crystal & symmetry & case & functional & result \\
\hline
Ca$_{2}$Ni$_{3}$ & P$\bar{3}$m1, #164 & using the Sr$_{2}$Ni$_{3}$ cell parameters & HSE06 & lowest ω$_{opt}$(Γ) (< 0 if imaginary) 66.38 cm-1 \\
MnCo$_{5}$Sb & P4/mmm, #123 & - & PBEsol & E$_{form}$ 0.1 eV per atom \\